## 3R-tungsten disulfide, under uniaxial strain of +2.4% in the [11$\bar{2}$0] direction
DSH results
calculated smallest direct gap: 2.244 eV
observed: unstrained WS2 (3R, R3m): smallest direct gap 2.06 eV (77 K, A exciton transition energy, exciton binding not added)

## AlB$_2$N$_3$ in #119, (001) biaxial strain, ε = +0.5%
DFT-HSE06 results
calculated smallest direct gap: 4.967 eV